Computed values

HSE run on WMo₃N₂ in Pmm2 finished: near-Fermi-level density of states (DOS, window half-width ≈ 0.4 eV) = 0.295 states/eV per atom, ω_max(Γ) of the simulation cell = 618.5 1/cm, ΔE_mix vs. Pmmn Mo₂N and Pmmn W₂N = -11.04 meV per atom
vdW-DF2 run on Ta5Rh in P4/mmm finished: near-Fermi-level density of states (DOS, window half-width ≈ 0.4 eV) = 0.928 states/eV per atom